Crystal & Space group & Theory & Result \\
\hline
orthorhombic MgCrO$_4$ (magnesium chromate) & Cmcm, #63 & HSE06+D3 & magnetic moment 0.00 Bohr magnetons per atom \\
La2B4O9 & P-1 & r2SCAN+rVV10 & mass density 5.04 g/cc; formation energy with respect to competing phases 5 meV/atom; cohesive energy per atom 7.07 eV per atom \\